First-principles data

We ran r²SCAN on the (100) tetragonal ErTiSi surface in P4/nmm (thickness t = 4.0 Å) (remark: doubtful) and found that its surface energy is 1.16 J m⁻².